the reaction Al(CH3)2Cl* → Al(CH3)2* + Cl* on Al/Ni-terminated NiAl(110) precovered with 3.7 (Cp) per nm² (1.64 nm² cell) was studied in harmonic transition-state theory on r2SCAN+rVV10//rev-vdW-DF2 (remark: the same calculation in rev-vdW-DF2 missed its lab check on clean surfaces' barriers; only an estimate, as no saddle converged; may be too fast, as any rise to the separated fragments isn't counted), where its log₁₀ of the forward rate constant k_f (s⁻¹) at 200 °C equals -2.9, its log₁₀ of the forward rate constant k_f (s⁻¹) at 300 °C equals -0.2, its log₁₀ of the forward rate constant k_f (s⁻¹) at 400 °C equals 1.7 and its log10 of the reactive sticking probability at 300 °C, assuming no blocking by the layer equals -11.0.